1. PbSb2Te4 (space group R-3m): HSE06+D3 calculated bandgap 0.4 eV
2. SbTeI (space group C2/m): r²SCAN+rVV10 bulk modulus K 20 GPa
3. Ni2WTe2 (space group Pnma): r²SCAN ρ_calc 9.13 g/cm³, E_compound − E_competing phases 99 meV/atom, cohesive energy of the solid 4.43 eV/atom, DOS at EF 0.35 per eV per atom
4. RaPbF6 (space group P21/c, #14): r²SCAN ρ_calc 7.39 g/cm³, E_compound − E_competing phases -75 meV/atom, cohesive energy of the solid 4.14 eV/atom
5. Pt2SnO6 (space group C2/m), (001) surface: r²SCAN (remark: may be polar) surface energy γ 0.4 J m⁻²
6. Ir2Te5 (space group Pnnm, #58): r²SCAN+rVV10 ρ_calc 9.77 g/cm³, E_compound − E_competing phases 46 meV/atom, cohesive energy of the solid 4.22 eV/atom, DOS at EF 0.57 per eV per atom
7. Rb2ZrAs2 (space group P42/mcm, #132): r²SCAN+rVV10 lowest optical phonon frequency at Γ 16 cm⁻¹, highest phonon frequency at Γ with the non-analytical term correction 293 cm⁻¹
8. TaO(AsO4) (space group C2): r²SCANh formation energy -2.2 eV/atom
9. TaNiB2 (space group Pnma, #62), (1 1 3) surface, non-spin-polarized: PBEsol work function φ 4.6 eV
10. NiPd(BO3)2 (space group R-3, #148): r²SCAN+U highest magnetic moment on any atom 1.71 μ_B, μ0M 0.00 T, min(E_non-FM) − EFM -2 meV per magnetic atom
11. ScInSe2 (space group R-3m), temperature: 600, bands: hse06, carriers: holes, doping: 19: strained cells' stresses (r²SCAN+rVV10) longitudinal modulus used as AMSET input 86 GPa
12. BaSe2 (space group C2/c, #15), temperature: 600, bands: hse06, carriers: electrons, doping: 19: AMSET without the carriers' screening of phonons (r²SCAN's bands fitted to HSE06's, with spin-orbit coupling) Seebeck coefficient calculated with AMSET at 600 K and an electron concentration of 10¹⁹ cm⁻³ -510 μV/K, peak n-type thermoelectric power factor S²σ at 600 K from AMSET 42.6 μW/(cm K²), peak n-type thermoelectric power factor S²σ at 600 K along the most favorable axis, from AMSET 102.6 μW/(cm K²), best-to-worst-axis S²σ ratio at 600 K from AMSET, at the electron concentration that maximizes the best-axis S²σ 425.2